Calculated properties

HSE06 hybrid DFT predicts that substitutional F at the O site in amorphous InGaZnO<sub>4</sub> quenched at 270 K/ps (at an O site originally bonded to Ga at 1.89 Å, Zn at 2.04 Å, Zn at 2.04 Å, Zn at 2.10 Å) (remark: a learned potential made the glass; not checked against measurements; one site in one model; may include the glass's own relaxation; includes a lasting rearrangement of the glass) has a transition level ε(+/-) measured down from the CBM of -0.67 eV.
DD-PBE0 gives F-doped amorphous Ga-Zn-O (one F_O, Ga:Zn = 1:5) (mean over sites) (remark: a learned potential made the glass; not checked against measurements; some of its traps are shallow in r2SCAN, and may ionise in a larger cell) a transition level ε(+/-) measured down from the CBM of 0.06 eV.